Formula & Case & Theory & Remark & Vertical level above valence band of amorphous InGaZn4O7 (charge +1 to 0) [eV] & Relaxation energy after the vertical transition (charge +1 to 0) [eV] & Vertical level above valence band of amorphous InGaZn4O7 (charge 0 to +1) [eV] & Relaxation energy after the vertical transition (charge 0 to +1) [eV] & Mass-weighted displacement ΔQ between the charge states (+1/0) [amu^½ Å] \\
\hline
O vacancy in the vicinity of the a-InGaZn4O7/a-Al2O3 interface & z = 3.8 Å into a-InGaZn4O7 (z = 0 at interface 2), bonding neighbors: 1 Ga, 1 In, 1 Zn & HSE & one site in one model; a metastable level; this method missed its lab check; includes rebonding & 2.63 & 1.23 & 0.16 & 1.24 & 15.1 \\